DFT results

## oxygen-vacancy–chlorine complex near the interface of an amorphous La₂O₃ film on amorphous SiO₂, 1.8 Å into the amorphous La2O3 from interface 1
TASK results
remark: one site in one model; the glass itself may hold the carrier; includes a wider rearrangement of the stack; the same calculation in HSE06 missed its lab check
transition level above valence band of amorphous La2O3 (+1/0): 4.07 eV
transition level above valence band of amorphous La2O3 (0/-1): 4.65 eV

## O vacancy near the amorphous La₂O₃/amorphous HfO₂ interface, 4.1 Å into the amorphous HfO2 from interface 2, at a site bonded to 3 Hf
HSE06 results
remark: one site in one model; a metastable level; the glass itself may hold the carrier; this method missed its lab check
transition level above valence band of amorphous La2O3 (0/-1): 4.25 eV
transition level below conduction band of amorphous La2O3 (0/-1): 0.47 eV
transition level above valence band of amorphous HfO2 (0/-1): 5.00 eV
transition level below conduction band of amorphous HfO2 (0/-1): 0.56 eV
transition level above valence band of amorphous La2O3 (-1/-2): 4.17 eV
transition level below conduction band of amorphous La2O3 (-1/-2): 0.56 eV